compound  space group  case  method  remark  result
amorphous Hf0.5Zr0.5O2 film on amorphous SiO2  -  interstitial H (charge -1; 2.5 Å into the amorphous SiO2 from the interface; nearest its centre are H at 0.0 Å, Si at 1.4 Å and O at 2.3 Å) in a stack  PBEsol on HSE06 geometries  atoms' shifts narrowly missed their lab check; one small model of the interface  initial-state O 1s binding-energy shift caused by the defect (one atom 2.7 Å from the defect's centre) -0.18 eV; initial-state O 1s binding-energy shift caused by the defect (one atom 3.0 Å from the defect's centre) 0.12 eV; initial-state Si 2p binding-energy shift caused by the defect (one atom 3.1 Å from the defect's centre) -0.26 eV; initial-state Hf 4f binding-energy shift caused by the defect (one atom 3.2 Å from the defect's centre) -0.51 eV; initial-state Si 2p binding-energy shift caused by the defect (one atom 3.2 Å from the defect's centre) -0.04 eV; initial-state O 1s binding-energy shift caused by the defect (one atom 3.2 Å from the defect's centre) -0.28 eV
alpha-Al2O3  R-3c  Hg on Al's site, charge 0, spin 1/2, about C1 symmetry  HSE06  -  net spin on all the Al atoms -0.01 electrons; net spin on all the Hg atoms 0.24 electrons; net spin on all the O atoms 0.77 electrons
a single In adatom at an A step (with a square microfacet) of Au(111)  -  -  RPBE  the same calculation in r2SCAN+rVV10 missed its lab check on barriers  hopping barrier on the upper terrace 0.046 eV; hopping barrier along the step's foot 0.188 eV; barrier for descending the step by a hop, from its upper edge 0.057 eV; Ehrlich-Schwoebel barrier by a hop (descent saddle less terrace saddle) -0.006 eV; barrier for descending the step by exchange, from its upper edge 0.100 eV; Ehrlich-Schwoebel barrier by exchange (descent saddle less terrace saddle) 0.036 eV
HZO  Pc  silicon–vacancy defect pair (Si_Hf–Vac_O), polar orthorhombic phase, Hf and Zr in alternate (001) planes, charge +1, spin 1/2, on the O site with 2 Hf and 2 Zr at a mean 2.19 Å, about C1 symmetry, nucleus: Zr with 6 O at 2.04 to 2.26 Å, 3.49 Å from the atom with the most spin  PBEsol on HSE06 geometries  not checked against measurements; this charge is never the stable one  quadrupole coupling eQVzz/h of ⁹¹Zr -52.1 MHz
amorphous GaZnO_x (Ga/Zn = 2/1)  -  O atom (bonded to 1 Ga and 2 Zn; 2.93 Å from the defect) at an O vacancy (charge 0; the missing O was bonded to 3 Ga; nearest metals Ga at 1.4 Å, Ga at 1.6 Å, Ga at 2.0 Å, Zn at 3.4 Å and Ga at 3.5 Å)  HSE06 on r2SCAN geometries  such values missed their lab check; a learned potential made the glass  quadrupole coupling C_Q of ¹⁷O 4.98 MHz
reaction Si3H8* → SiH3SiHSiH3* + H* on Si-terminated NbSi2(10-12) precovered with 7.8 CH3 per nm²  -  surface cell area 1.53 nm²  optB88-vdW//rev-vdW-DF2  the same calculation in rev-vdW-DF2 missed its lab check on clean surfaces' barriers; the barrier may be too high, as the path starts above the reactants' lowest state; the surface itself rearranges; the layer rearranges into a higher form than its reference, and a lower one may exist; may include a further rebuilding of the surface; it binds differently on the clean surface  energy of the transition state less that on the clean surface, both relative to the gas 1.84 eV
single Sn adatom on the Pt(111) surface  -  -  transition-state theory on PBEsol with r2SCAN+rVV10's prefactor  the same calculation in r2SCAN+rVV10 missed its lab check on barriers  rate per path of hopping in the easiest direction (25 °C) 1.8e+09 s⁻¹; rate per path of hopping in the easiest direction (100 °C) 7.2e+09 s⁻¹; rate per path of hopping in the easiest direction (250 °C) 3.5e+10 s⁻¹; rate per path of hopping in the easiest direction (400 °C) 8.4e+10 s⁻¹
monolayer MoS2 sheet  -  etch step O3(g) → O (on 1 S) + O2 (near the surface, with no covalent bond to it) (O3 breaking its O-O bond), 1.40 nm² surface cell  r2SCAN+rVV10  not checked against measurements; its electronic state is in doubt  reaction energy (from the separated reactants to the product) -2.48 eV
a 5-atom Mn cluster on bare WC(0001), ending in W  -  lowest flat-lying form  r2SCAN+rVV10  -  shortest Mn-Mn distance within the cluster 2.69 Å; shortest distance to a surface W atom 2.66 Å; net Bader charge on the cluster 0.68 e; net Hirshfeld spin moment on the cluster 20.4 μB; adhesion energy against the free cluster frozen in this shape (positive if bound) 12.40 eV
intermediate of the gas-phase ligand exchange Hf(N(CH3)2)4 + Al(CH3)2Cl → Hf(N(CH3)2)3Cl + Al(N(CH3)2)(CH3)2  -  S = 0, new bonds formed and old bonds not yet broken  PW6B95-D3(BJ)//ωB97X-D3(BJ)  not checked against measurements  enthalpy at 298 K relative to the separated reactants -169.7 kJ/mol
aqueous HF + Si(OH)3(Si(GeH3)2(SiH3)) reaction that gives SiF(OH)3 + SiH(GeH3)2(SiH3)  -  solutes in molecular (undissociated) form, 1 M in pure water, implicit solvation only  PBE0-D3(BJ)/SMD//B3LYP-D4  checked against only a few measurements; the continuum hydrates HF too weakly  Gibbs energy of reaction at 25 °C -127.6 kJ/mol
rupture of the silicon–oxygen bond of the low-k organosilicate model compound Si(CH3)2(OH)-OSi(OH)3 by the F⁻ anion in an aqueous medium  -  3 extra explicit H2O, [etchant] = 1 M, associative pathway  ωB97M-V/C-PCM//B3LYP-D4  this method missed its lab check; the change with temperature is unreliable  log10 of the Eyring rate per bond in s⁻¹ (80 °C, 1 mol/L of etchant) 1.0
Ga substituting for Si near the a-SiO2/a-InGaZnO4 interface  -  a-SiO2 side, 1.9 Å from interface 1, site with 4 O nearest neighbors  HISS  one site in one model; shallow levels aren't counted  stable charge with the Fermi level at the VBM of amorphous InGaZnO4 0.00 e; stable charge with the Fermi level at the CBM of amorphous InGaZnO4 -1 e
pristine rutile TiO2(110)  -  Cl atom (in Cl3Si; bonded to Si, and to Ti of the surface; Cl-Si 2.18 Å, Cl-surface Ti 2.66 Å) of the adsorbed product of the step Si2Cl6 → SiCl3* + SiCl3* (SiCl3 = trichlorosilyl), adsorbed at a surface density of 0.87 × 10¹⁴ per cm²  r2SCAN+rVV10  the product may have lower forms  height above the adsorbate-free surface's top heavy atom 1.3 Å
monoclinic zirconia  -  titanium–yttrium defect pair (Ti_Zr–Y_Zr), lowest formation energy configuration for each q  DD-r2SCAN  the pair may not be bound; the supercell may bias an open shell's anisotropy; not checked against measurements  lowest principal value of the elastic dipole (positive if it expands the crystal) (charge -2, Fermi level at the valence band top) 3.3 eV; middle principal value of the elastic dipole (positive if it expands the crystal) (charge -2, Fermi level at the valence band top) 4.3 eV; highest principal value of the elastic dipole (positive if it expands the crystal) (charge -2, Fermi level at the valence band top) 13.6 eV
the reaction Mo((CH3)3CN)2Cl2* → Mo((CH3)3CN)Cl2* + (CH3)3CN* on Mo(110) precovered with 14.3 Zn per nm²  -  1.75 nm² cell  rev-vdW-DF2  this method missed its lab check on clean surfaces' barriers; an adsorbed state may be short-lived; the barrier may be far too high, as the top wasn't joined to the reactant; no saddle, as the path falls straight to the products  energy of the proposed path's top above the adsorbed reactant 1.16 eV
(-111) surface of monoclinic HfO2, hydroxylated with 2.3 terminal and 2.3 bridging OH plus 2.3 H2O per nm²  -  reaction O-H* + TiCl4 → O-TiCl3* + HCl (first ligand exchange), 1.31 nm² supercell  transition-state theory on HSE06-D3(BJ)//r2SCAN+rVV10  r2SCAN+rVV10 missed its lab check on barriers; a lower path may exist; other bonds change too  log10 of the rate constant of crossing the barrier in s⁻¹ (from the adsorbed state, 100 °C) 1.5; log10 of the rate constant of crossing the barrier in s⁻¹ (from the adsorbed state, 200 °C) 3.8; log10 of the rate constant of crossing the barrier in s⁻¹ (from the adsorbed state, 300 °C) 5.3; log10 of the rate constant of crossing the barrier in s⁻¹ (from the adsorbed state, 400 °C) 6.4
non-crystalline Si3N4 with areal densities of 4.3 fluorine atoms/nm² and 4.3 NH groups/nm²  -  etch step (*N)3SiF + HF(g) + HF(g) → (*N)2SiF2 + *NH + HF(g) (HF breaking the Si-N back bond, with a second HF as the proton's relay), at the Si atom initially bonded to one F (1.58 Å) and three N (1.73, 1.77, 1.80 Å), 1.80 Å bond cleaved, 1.16 nm² surface cell  HSE06-D3(BJ)//r2SCAN+rVV10  not checked against measurements; one patch of a glass that a learned potential made; one site of one small amorphous model; the surface is metastable, as it has a lower form  co-adsorption energy of both molecules before reaction (negative if bound) -1.07 eV
amorphous GaZnO_x (Ga/Zn = 5/1)  -  O atom (bonded to 2 Ga and 1 Zn; 3.68 Å from the defect) at interstitial H (charge -1; as a hydroxyl; nearest metals Zn at 2.3 Å, Ga at 2.3 Å, Ga at 2.4 Å, Ga at 2.7 Å and Ga at 3.0 Å)  r2SCAN  such values missed their lab check; a learned potential made the glass; metals trap two of the electrons; includes a lasting rearrangement of the glass  quadrupole coupling C_Q of ¹⁷O 6.03 MHz; field-gradient asymmetry η 0.53
bare (111)-oriented copper surface  -  C atom (bonded to 2 H, C and S; one of 2 alike) of intact adsorbed Et2S, adsorbed at a surface density of 1.14 × 10¹⁴ per cm²  PBEsol ΔSCF on r2SCAN+rVV10 geometries  its lab check passed, but had no case like this  core-level C 1s binding energy (from the Fermi level, calibrated to one measured line) 285.38 eV
Ta5N6  P6_3/mcm  diffusion of interstitial molybdenum  PBEsol on r2SCAN geometries  not checked against measurements; a lower path may be missing; may be a little too low, as the path may rely on the cell's periodic images  migration barrier (within the (001) plane) 4.18 eV; upper bound on the migration barrier (in all three dimensions) 6.69 eV; solution energy at the highest saddle (against bulk Mo) 6.63 eV
single Ti adatom on the W(100) surface  -  -  PBEsol  the same calculation in r2SCAN+rVV10 missed its lab check on barriers  hopping diffusion barrier in the easiest direction 1.127 eV; hopping diffusion barrier in the second easiest direction 1.197 eV
amorphous InGaZnO4 of low density (5.53 g/cm³)  -  Ga atom (neighbours O at 1.84, 1.84 and 1.89 Å; H at 1.60 Å; nearest metal Ga at 3.07 Å; 1.6 Å from the defect) at an O vacancy holding one H (charge 0; as H on metal; the missing O was bonded to 1 In, 1 Ga and 1 Zn; nearest metals Ga at 1.7 Å, Zn at 2.2 Å, In at 2.3 Å, Ga at 2.8 Å and Ga at 3.3 Å)  HSE06 on r2SCAN geometries  a learned potential made the glass; it may ionize in a larger cell; this form is never the stable one in HSE06  net s spin on the atom (in its PAW sphere) 0.015 electrons; net p spin on the atom (in its PAW sphere) 0.020 electrons; net d spin on the atom (in its PAW sphere) 0.002 electrons
RuCl4* dissociating into RuCl3* and Cl* on Ru/Si-terminated RuSi (CsCl type) (110) precovered with 4.1 N(CH3)2 per square nanometre  -  surface cell area 0.97 nm²  r2SCAN+rVV10//rev-vdW-DF2  the same calculation in rev-vdW-DF2 missed its lab check on clean surfaces' barriers; the saddle has no imaginary mode on a rigid slab; the surface itself rearranges; the layer rearranges into a higher form than its reference, and a lower one may exist; may be bound too weakly, as this method favours another spin  energy of the transition state less that on the clean surface, both relative to the gas 2.98 eV
the reaction SiH3N(CH3)2* → SiH2N(CH3)2* + H* on Si-terminated CoSi2(111) precovered with 1.8 PF3 per nm²  -  1.12 nm² cell  rev-vdW-DF2  this method missed its lab check on clean surfaces' barriers; any barrier to entering the layer is left out  energy of the transition state relative to the gas-phase reactant -0.42 eV
amorphous GaZnO_x (Ga/Zn = 1/2)  -  O atom (bonded to 1 Ga and 2 Zn; 2.68 Å from the defect) at an O vacancy (charge +2; the missing O was bonded to 4 Zn; nearest metals Zn at 2.4 Å, Zn at 2.5 Å, Zn at 2.7 Å, Zn at 2.8 Å and Zn at 3.2 Å)  LAK on r2SCAN geometries  such values missed their lab check; a learned potential made the glass  quadrupole coupling C_Q of ¹⁷O 3.25 MHz
amorphous InGaO_x (In/Ga = 1/5)  -  O atom (bonded to 1 In and 2 Ga; 2.31 Å from the defect) at an O vacancy holding two H (charge 0; as two H on metals; the missing O was bonded to 1 In and 2 Ga; nearest metals Ga at 2.0 Å, In at 2.0 Å, Ga at 2.4 Å, Ga at 3.0 Å and Ga at 3.2 Å)  r2SCAN  such values missed their lab check; a learned potential made the glass  quadrupole coupling C_Q of ¹⁷O 5.17 MHz; field-gradient asymmetry η 0.20
gas-phase reaction AlCl2F + HF → AlClF2 + HCl  -  -  ωB97M-V//ωB97X-D3(BJ)  -  Eckart tunneling factor at the highest transition state (100 °C) 1; Eckart tunneling factor at the highest transition state (200 °C) 1; Eckart tunneling factor at the highest transition state (300 °C) 1; Eckart tunneling factor at the highest transition state (400 °C) 1
SiH3(NMe2) adsorbed on graphite(0001)  -  coverage 0.77 per nm², intact  RPBE-D3//r2SCAN+rVV10  not checked against measurements  adsorption energy (negative if bound) -0.46 eV
amorphous GaZnO_x (Ga/Zn = 1/1)  -  O atom (bonded to 2 Ga and 2 Zn; 3.40 Å from the defect) at interstitial H (charge -1; as a hydroxyl; nearest metals Zn at 2.4 Å, Ga at 2.5 Å, Ga at 2.6 Å, Zn at 2.7 Å and Ga at 3.0 Å)  r2SCAN  not checked against measurements; a learned potential made the glass; metals trap two of the electrons; includes a lasting rearrangement of the glass; without the cell's charged background, about 0.2 eV higher per unit of positive charge; with the core hole its sign may differ  initial-state O 1s binding-energy shift (relative to its element's mean in the defect-free film) 0.57 eV; initial-state O 1s binding-energy shift (relative to the same atom without the defect) -0.14 eV
amorphous In-Zn oxide (In:Zn = 5:1)  -  O atom (bonded to 4 In; 1.95 Å from the defect) at interstitial H (charge +1; as a hydroxyl; nearest metals In at 2.6 Å, In at 2.8 Å, In at 2.9 Å, In at 2.9 Å and In at 3.1 Å)  LAK on r2SCAN geometries  such values missed their lab check; a learned potential made the glass  quadrupole coupling C_Q of ¹⁷O 1.66 MHz
a-InGaZnO (In:Ga:Zn = 1:2:1)  -  Zn atom (bonded to 4 O at 1.99 to 2.14 Å), defect-free quenched configuration #5  HSE06 on r2SCAN geometries  such values missed their lab check; a learned potential made the glass  quadrupole coupling C_Q of ⁶⁷Zn -24.6 MHz